First-principles data

A neutral Se vacancy in LiCa4AgAs2Se2 (Pmmn) (Se-rich) was studied in HSE06, where its defect formation enthalpy ΔHf equals 4.8 eV.
Within r2SCAN, a neutral Cd vacancy in Cd3O2S (Cc) (Cd-rich) is found to have a defect formation enthalpy ΔHf of 3.5 eV.
A neutral vacancy on the Fe sublattice in Al3 Fe4 (I4/mmm) (at the Fe-rich extreme) was studied in r2SCAN, where its defect formation enthalpy ΔHf equals 1.6 eV.
A neutral vacancy on the Se sublattice in Ba3 S3 Se1 Sn1 (R3m) (at the Se-rich extreme) was studied in r2SCAN, where its defect formation enthalpy ΔHf equals 5.1 eV.